Simulation summary

compound & system & method & remark & result \\
\hline
isolated neutral La–Re atom pair & lowest electronic state found, relative to the separate atoms & scalar-relativistic LDA & not checked against measurements; lacks spin-orbit coupling, which matters here & interaction energy at a separation of 1.1 Å 186.3 eV; interaction energy at a separation of 1.2 Å 113.3 eV; interaction energy at a separation of 1.3 Å 67.82 eV; interaction energy at a separation of 1.4 Å 39.24 eV; interaction energy at a separation of 1.5 Å 21.20 eV; interaction energy at a separation of 1.6 Å 9.887 eV \\
isolated neutral Re–Ir atom pair & lowest electronic state found, relative to the separate atoms & scalar-relativistic CCSD(T) & not checked against measurements; lacks spin-orbit coupling, which matters here & interaction energy at a separation of 1.1 Å 178.6 eV; interaction energy at a separation of 1.2 Å 108.0 eV; interaction energy at a separation of 1.4 Å 37.46 eV; interaction energy at a separation of 1.5 Å 20.81 eV; interaction energy at a separation of 1.6 Å 10.63 eV; interaction energy at a separation of 1.8 Å 0.910 eV \\
isolated neutral Hf–Tl atom pair & lowest electronic state found, relative to the separate atoms & scalar-relativistic Hartree-Fock & not checked against measurements & interaction energy at a separation of 0.45 Å 7709.2 eV; interaction energy at a separation of 0.5 Å 5404.7 eV; interaction energy at a separation of 0.6 Å 2755.2 eV; interaction energy at a separation of 0.7 Å 1523.2 eV; interaction energy at a separation of 0.8 Å 881.8 eV; interaction energy at a separation of 0.9 Å 529.3 eV \\
isolated neutral Hf–Hg atom pair & lowest electronic state found, relative to the separate atoms & scalar-relativistic MP2 & not checked against measurements; lacks spin-orbit coupling, which matters here & interaction energy at a separation of 1.8 Å 10.91 eV; interaction energy at a separation of 2 Å 4.579 eV; interaction energy at a separation of 2.2 Å 1.640 eV; interaction energy at a separation of 2.4 Å 0.371 eV; interaction energy at a separation of 2.6 Å -0.132 eV; interaction energy at a separation of 2.8 Å -0.287 eV \\